Simulation summary

compound; symmetry; case; theory; B0 [GPa]; lab value
Ga3BP4; P-43m; -; GGA-PBEsol; 99; -
InAg2Sb; P-6m2; -; PET-MAD-S 1.6 (machine-learned potential); 63; -
RuIrAgCu; P3m1; -; PET-MAD-S 1.6 (machine-learned potential); 184; -
Al4P3As; R3m; -; GFN1-xTB (tight binding); 69; -
ZnO; F-43m; -; GGA-PBEsol; 147; ZnO (wurtzite, P63mc): bulk modulus 143 GPa
SrMgO2; P4/mmm; -; GGA-PBEsol; 112; -
LaPb3; Pm-3m; -; PET-OMAD-S (machine-learned potential); 45; -
cubic Laves phase SrPd2; Fd-3m; -; GGA-PBEsol; 98; -
zinc-blende BP; F-43m; -; GGA-PBEsol; 169; bulk modulus 173 GPa
WV2Ru; Fm-3m; -; GGA-PBEsol; 274; -
SrZn2As2; P-3m1; on the lattice of SrZn2Sb2; GGA-PBEsol; 22; -
KI; Fm-3m; at 1 GPa; PET-OMAD-S (machine-learned potential); 18; KI (NaCl structure, Fm-3m) at ambient pressure: bulk modulus 11.7 GPa (298 K, adiabatic)